Within BLYP, Al6CoCu2Ru (#156) (remark: doubtful: it includes the strain energy of another functional's geometry) is found to have a heat of formation of -0.5 eV per atom.

Within hybrid DFT (HSE06), a substitutional silicon impurity at the antimony site (Si_{Sb}) in GaHRbSb (#156) (1 of 9 replaced) (remark: doubtful: it includes the strain energy of another functional's geometry) is found to have a substitution energy of 2.2 eV.

Within DFT (r2SCAN), the (010) surface plane of AlAsInP (#8) (film thickness 8.2 Å) is found to have a γ_surf of 0.7 J m⁻².

Within evGW@r²SCAN, PSSb (#1) is found to have a calculated energy band gap of 1.9 eV.